{"compound": "MoSSe", "system": "sheet", "method": "DFT (PBE)", "calculated minimum direct band gap [eV]": 1.553}
{"compound": "Al2ScIn3N6", "space_group": "C2, No. 5", "method": "hybrid DFT (HSE06)", "calculated minimum direct band gap [eV]": 3.163}